First-principles data

## reactant adduct in the vapor-phase ligand-exchange step RuH2Cl2 + SiH4 → RuH3Cl + SiH3Cl, triplet
PBE0-D3(BJ)//ωB97X-D3(BJ) results
remark: not checked against measurements
relative enthalpy at 298 K (vs. separated reactants): -28.7 kJ mol⁻¹

## reactant adduct in the vapor-phase ligand-exchange step ZrH2F2 + AlH3 → ZrH3F + AlH2F, singlet
PBE0-D3(BJ)//ωB97X-D3(BJ) results
remark: not checked against measurements
relative enthalpy at 298 K (vs. separated reactants): -168.7 kJ mol⁻¹

## the product complex of the gas-phase ligand exchange WH3F3 + AlH3 → WH4F2 + AlH2F, singlet
ωB97M-V//ωB97X-D3(BJ) results
remark: not checked against measurements
relative enthalpy at 298 K (vs. separated reactants): -253.3 kJ mol⁻¹

## product complex of the gas-phase protolysis Ru(CH2CHCH2)2(cod) + HCl → Ru(CH2CHCH2)(cod)Cl + CH3CHCH2, singlet; cod: 1,5-cyclooctadiene
PBE0-D3(BJ)//ωB97X-D3(BJ) results
remark: not checked against measurements
relative enthalpy at 298 K (vs. separated reactants): -67.2 kJ mol⁻¹

## reactant adduct in the vapor-phase ligand-exchange step SiH3F + BH3 → SiH4 + BH2F, singlet
PBE0-D3(BJ)//ωB97X-D3(BJ) results
remark: not checked against measurements
relative enthalpy at 298 K (vs. separated reactants): -83.4 kJ mol⁻¹

## the reactant complex of the gas-phase abstraction Al(C2H5)3 + CF3 → Al(C2H4)(C2H5)2 + CHF3, doublet
PBE0-D3(BJ)//ωB97X-D3(BJ) results
remark: not checked against measurements
relative enthalpy at 298 K (vs. separated reactants): -7.2 kJ mol⁻¹

## the product complex of the gas-phase abstraction Ru(dmbd)(CO)3 + O → Ru(CH3C(CH2)C(CH2)CH2)(CO)3 + OH, triplet; dmbd: 2,3-dimethylbutadiene
PW6B95-D3(BJ)//ωB97X-D3(BJ) results
remark: not checked against measurements
relative enthalpy at 298 K (vs. separated reactants): -156.7 kJ mol⁻¹

## WH3Br2···AlH2Br product complex formed by gas-phase ligand exchange between WH2Br3 and AlH3, doublet
r2SCAN-D4//ωB97X-D3(BJ) results
remark: not checked against measurements; strong spin-orbit coupling is left out
relative enthalpy at 298 K (vs. separated reactants): -180.0 kJ mol⁻¹

## product complex of the gas-phase ligand exchange Ru(acac)2(CO)2 + BH3 → RuH(acac)(CO)2 + BH2OC(CH3)(CHC(CH3)(O)), singlet; acac: acetylacetonate
PBE0-D3(BJ)//ωB97X-D3(BJ) (ωB97X-V for some structures) results
remark: not checked against measurements
relative enthalpy at 298 K (vs. separated reactants): -195.2 kJ mol⁻¹

## the product complex of the gas-phase protolysis Rh(MeCp)(chd) + PH3 → Rh(PH2)(chd) + MeCpH, singlet; MeCpH: 1-methylcyclopentadiene, chd: 1,3-cyclohexadiene
r2SCAN-D4//ωB97X-D3(BJ) results
remark: not checked against measurements
relative enthalpy at 298 K (vs. separated reactants): 25.8 kJ mol⁻¹

## reactant complex of the gas-phase protolysis MoO2(acac)2 + CH3CH(CH3)OH → MoO2(CH3CH(CH3)O)(acac) + Hacac, singlet; Hacac: acetylacetone (enol), acac: acetylacetonate
r2SCAN-D4//ωB97X-D3(BJ) results
remark: not checked against measurements
relative enthalpy at 298 K (vs. separated reactants): -40.1 kJ mol⁻¹

## intermediate of the gas-phase ligand exchange Pt(acac)2 + AlI3 → Pt(acac)I + Al(acac)I2, singlet, with both the old and the new bonds, off the path; acac: acetylacetonate
ωB97M-V//ωB97X-D3(BJ) results
remark: not checked against measurements
relative enthalpy at 298 K (vs. separated reactants): -163.3 kJ mol⁻¹